Simulation summary

PBE+D3(BJ) gives In2Al5AsSbP5 (Cm, #8) (remark: doubtful: it includes the strain energy of another functional's geometry) an energy of mixing ΔE_mix (reference states: In2Al5AsSb6 and In2Al5AsP6, both in space group P1) of 20.30 meV per atom.